Simulation summary

## BaMgAs2 (I4/mmm)
r2SCAN+rVV10 results
CIELAB lightness L*: 48
a* value: 18
b*: -13
C*ab: 22

## RbNaSnF6 (P-31c), 119Sn Mössbauer spectrum
r²SCAN results
isomer shift (IS) at the Sn site relative to CaSnO3 or SnO2: -0.26 mm/s
Sn quadrupole splitting: -0.14 mm/s
electric field gradient Vzz at Sn: 1.66 ×10²¹ V/m²
η of the EFG at Sn: 0.00

## C1 Sb3 Zr5 (#193)
r²SCAN results
bulk elastic modulus: 123 GPa

## Pt3Cu3In2 (Pmmm)
r²SCAN results
density of states at the Fermi energy including spin-orbit interaction: 0.25 per eV per atom

## Ca1 F6 Pd2 (#15)
r2SCAN+SOC results
spin-orbit-induced spin splitting in the valence band: 0.00 meV
linear spin-splitting coefficient for holes: 0.00 eV Å
energy separation of the spin-split conduction bands: 0.00 meV
spin-splitting coefficient αCB: 0.00 eV Å

## C9H12N2O6 (#1)
r2SCAN+rVV10 results
minimum hydrogen–oxygen bond distance d_min: 0.98 Å
minimum hydrogen–nitrogen bond distance d_min: 1.03 Å
minimum carbon–hydrogen bond distance d_min: 1.08 Å
minimum carbon–oxygen bond distance d_min: 1.22 Å
shortest C–C distance: 1.35 Å

## Ba2NiGa7 (P-4m2)
r²SCAN results
ρλ along the worst axis: 30.4 ×10⁻¹⁶ Ω m²

## Ca3 Ge4 Y3 (#38)
r²SCAN results
volume: 25.2 A^3/atom

## Mo1 Ta1 V1 W1 (#216)
r²SCAN results
CIELAB lightness L*: 79
a* value: -2
b*: 0.00
C*ab: 2

## Ga3 Se1 Te4 Y8 (#166)
r2SCAN+rVV10 results
N(EF): 0.43 per eV per atom

## CsAlMo2O8 (P-3m1)
r²SCAN results
Pugh's ratio B/G: 1.40
longitudinal sound velocity: 4.43 km/s
S-wave velocity VS: 2.68 km/s
mean acoustic wave velocity: 2.96 km/s
characteristic Debye temperature Θ: 335 K
minimum lattice thermal conductivity κ_min: 0.79 W/(m·K)

## Ga1 In1 Ni1 O4 (#74)
r2SCAN+U results
effective mass of electrons along the crystallographic a axis: 0.26 m₀
c-axis electron effective mass: 0.26 m₀
effective electron mass in the b direction: 0.27 m₀